DFT results

crystal	space group	theory	result
MgV₂O₁₀P₂	C2, no. 5	r2SCAN+U	d_NN(P–O) 1.52 Å; d_NN(V–O) 1.60 Å; d_NN(Mg–O) 2.03 Å
NbV₈Al₂ intermetallic	C2/m, no. 12	r²SCAN	nearest-neighbour V–V distance 2.56 Å; d_NN(Nb–V) 2.61 Å; d_NN(V–Al) 2.63 Å
wurtz-kesterite ZnLi₂GeSe₄	-	r²SCAN	d_NN(Ge–Se) 2.36 Å; d_NN(Zn–Se) 2.44 Å; d_NN(Li–Se) 2.51 Å
Ba3Mg9Zn2	Immm	r²SCAN	d_NN(Mg–Zn) 2.87 Å; nearest-neighbour Mg–Mg distance 2.95 Å; d_NN(Ba–Mg) 3.64 Å